IrSi (space group #62), isolated [001] wire in vacuum, 0.42 nm in diameter,, 6 atoms/cell, cell formula Ir₃Si₃ / r²SCAN (remark: this method missed its lab check on elements' work functions; partly reconstructed from the ideal cut; magnetic here, unlike the bulk, perhaps spuriously; counted from a Fermi level inside its gap) / work function: 4.79 eV
epitaxial Rh film lattice-matched in plane to the bare TaC(100) substrate, 3 ML film / r2SCAN+rVV10 / work function: 4.34 eV / shortest distance from the first layer to substrate C: 1.97 Å / Bader charge per atom of the first layer: -0.16 e / magnitude of the top layer's Hirshfeld spin moment per atom: 0.00 μB / top layer's d-band centre relative to the Fermi level: -1.84 eV
O-covered Rh(100) at a coverage of 0.9 O atoms/nm², starting from the clean surface, 1.15 nm² surface cell / r2SCAN+rVV10 (remark: its electronic state is in doubt; this method missed its lab check on level shifts) / work function: 5.28 eV / change in work function from the unmodified surface: 0.08 eV
Fe grown pseudomorphically on Cu(110), 2 ML film / r2SCAN+rVV10 / work function: 3.92 eV / shortest distance from the first layer to substrate Cu: 2.57 Å / Bader charge per atom of the first layer: 0.11 e / magnitude of the top layer's Hirshfeld spin moment per atom: 3.16 μB / top layer's d-band centre relative to the Fermi level: -1.43 eV
adlayer of IrCp on Ir(211), surface cell area 1.82 nm² / rev-vdW-DF2 / work function (2.2 per nm²): 3.81 eV / mean Bader charge per adsorbate (2.2 per nm²): 0.03 e / work function (2.7 per nm²): 3.79 eV / mean Bader charge per adsorbate (2.7 per nm²): 0.01 e / work function (3.3 per nm²): 3.60 eV / mean Bader charge per adsorbate (3.3 per nm²): 0.00 e
an adlayer of atomic Cl on Co(0001), 0.85 nm² cell / rev-vdW-DF2 / work function (9.4 per nm²): 5.40 eV / mean Bader charge per adsorbate (9.4 per nm²): -0.46 e / work function (10.6 per nm²): 5.67 eV / mean Bader charge per adsorbate (10.6 per nm²): -0.44 e / work function (14.1 per nm²): 6.38 eV / mean Bader charge per adsorbate (14.1 per nm²): -0.37 e
Ru (space group #194), freestanding 1.17-nm-thick (10-10)-oriented thin film, 10-atomic-layer film, two Ru-terminated surfaces, each with a first interlayer distance of 0.78 Å as cleaved, 8.7 N adatoms per nm² in an ordered array on the upper one / RPBE on rescaled r2SCAN geometries (remark: this method missed its lab check on elements' work functions) / work function (mean of the top and bottom faces): 5.09 eV
Re grown pseudomorphically on Ag(111), 1 ML film / r2SCAN+rVV10 / work function: 5.89 eV / shortest distance from the first layer to substrate Ag: 2.84 Å / Bader charge per atom of the first layer: 0.02 e / magnitude of the top layer's Hirshfeld spin moment per atom: 0.42 μB / top layer's d-band centre relative to the Fermi level: -0.51 eV
Ni/Si-terminated NiSi(111) with an adlayer of C atoms, surface cell area 1.16 nm² / rev-vdW-DF2 (remark: the surface itself rearranges) / work function (10.4 per nm²): 4.84 eV / mean Bader charge per adsorbate (10.4 per nm²): -2.13 e
adlayer of CN on Si-terminated PtSi(011) (axes b < a < c), surface cell area 1.58 nm² / rev-vdW-DF2 (remark: the surface itself rearranges; at best metastable in rev-vdW-DF2; a forced packing, past saturation) / work function (10.8 per nm²): 8.62 eV / mean Bader charge per adsorbate (10.8 per nm²): -0.64 e
CoAl (space group #221), freestanding 3.99-nm-thick (110)-oriented thin film, 20-atomic-layer-thick film / RPBE on rescaled PBEsol geometries (remark: this method missed its lab check on elements' work functions) / work function: 4.73 eV
Ta adatom on a free-standing 1H-NbS₂ monolayer with a V_S2 column vacancy (top and bottom S of the same column missing), adsorption site, 46-atom periodic sheet / rev-vdW-DF2 / work function (on the atom's side): 5.79 eV
initially bare Cu(100), after adsorbing 7.9 O per nm², 1.01 nm² cell / rev-vdW-DF2//r2SCAN+rVV10 (remark: r2SCAN+rVV10 missed its lab check on level shifts) / work function: 5.48 eV / change in work function from the unmodified surface: 0.72 eV
VSi₂ (space group #180), freestanding 0.42-nm-thick (0001)-oriented thin film, 2-atomic-layer-thick film / PBEsol on rescaled r2SCAN geometries (remark: this method missed its lab check on elements' work functions) / work function: 4.35 eV
an adlayer of NH2 on N-terminated ε-TaN(10-11), 1.12 nm² cell / rev-vdW-DF2 / work function (0.9 per nm²): 4.01 eV / mean Bader charge per adsorbate (0.9 per nm²): -0.55 e / work function (3.6 per nm²): 3.37 eV / mean Bader charge per adsorbate (3.6 per nm²): -0.57 e / work function (7.1 per nm²): 3.16 eV / mean Bader charge per adsorbate (7.1 per nm²): -0.53 e
CH₃C-covered Mo(321), surface cell area 1.11 nm² / rev-vdW-DF2 / work function (0.9 per nm²): 4.22 eV / mean Bader charge per adsorbate (0.9 per nm²): -0.97 e / work function (2.7 per nm²): 3.87 eV / mean Bader charge per adsorbate (2.7 per nm²): -0.97 e / work function (4.5 per nm²): 3.67 eV / mean Bader charge per adsorbate (4.5 per nm²): -0.97 e
pseudomorphic Ta film on monolayer WS₂, 1 ML film / r2SCAN+rVV10 / work function: 4.68 eV / shortest distance from the first layer to substrate S: 2.38 Å / Bader charge per atom of the first layer: 0.76 e / magnitude of the top layer's Hirshfeld spin moment per atom: 0.00 μB / top layer's d-band centre relative to the Fermi level: 0.60 eV
HfSi(210) slab (bulk axes b < c < a) with a layer of Cl adatoms on its Si-terminated surface, surface cell area 1.07 nm² / rev-vdW-DF2 (remark: at best metastable in rev-vdW-DF2) / work function (11.2 per nm²): 5.70 eV / mean Bader charge per adsorbate (11.2 per nm²): -0.60 e / work function (12.2 per nm²): 5.52 eV / mean Bader charge per adsorbate (12.2 per nm²): -0.60 e
Co/Si-terminated CoSi₂(110) with an adlayer of F atoms, surface cell area 1.21 nm² / rev-vdW-DF2 / work function (0.8 per nm²): 5.24 eV / mean Bader charge per adsorbate (0.8 per nm²): -0.87 e / work function (2.5 per nm²): 5.49 eV / mean Bader charge per adsorbate (2.5 per nm²): -0.87 e
an adlayer of CH3C on Si-terminated TiSi(210) (axes b < c < a), 0.97 nm² cell / rev-vdW-DF2 / work function (1.0 per nm²): 4.30 eV / mean Bader charge per adsorbate (1.0 per nm²): -1.35 e / work function (2.1 per nm²): 4.07 eV / mean Bader charge per adsorbate (2.1 per nm²): -1.36 e / work function (3.1 per nm²): 3.80 eV / mean Bader charge per adsorbate (3.1 per nm²): -1.38 e
Re grown pseudomorphically on Cu(100), 2 ML film / r2SCAN+rVV10 (remark: a stack has a lower form in a 2×2 cell) / work function: 5.26 eV / shortest distance from the first layer to substrate Cu: 2.67 Å / Bader charge per atom of the first layer: 0.08 e / magnitude of the top layer's Hirshfeld spin moment per atom: 0.00 μB / top layer's d-band centre relative to the Fermi level: -1.36 eV
I-covered Pt(111) at a coverage of 11.2 I atoms/nm², starting from the clean surface, 0.80 nm² surface cell / r2SCAN+rVV10 (remark: a rebuilt layer, which a real surface needn't reach; r2SCAN+rVV10's magnetism here may be an artefact; this method missed its lab check on level shifts) / work function: 6.18 eV / change in work function from the unmodified surface: 0.39 eV
layer of CH₃C adsorbed on the molybdenum/silicon-terminated (110) face of tetragonal-phase MoSi₂, surface cell area 1.25 nm² / rev-vdW-DF2 (remark: the surface itself rearranges) / work function (8.8 per nm²): 3.51 eV / mean Bader charge per adsorbate (8.8 per nm²): -1.46 e / work function (9.6 per nm²): 3.52 eV / mean Bader charge per adsorbate (9.6 per nm²): -1.46 e / work function (10.4 per nm²): 3.51 eV / mean Bader charge per adsorbate (10.4 per nm²): -1.47 e
an adlayer of TiCp on N/Ti-terminated TiN(100), 1.07 nm² cell / rev-vdW-DF2 / work function (0.9 per nm²): 3.54 eV / mean Bader charge per adsorbate (0.9 per nm²): 0.44 e / work function (2.8 per nm²): 3.56 eV / work function (3.7 per nm²): 3.44 eV / mean Bader charge per adsorbate (3.7 per nm²): 0.29 e / work function (4.7 per nm²): 3.68 eV